At the SevenNet-l3i5 (machine-learned potential) level, CuPd₂Zr (I4/mmm) ((110) biaxial strain, ε = -4.5%) shows an energy relative to the unstrained cell of 43.02 meV/atom and a mean in-plane stress, positive in tension of -8.565 GPa.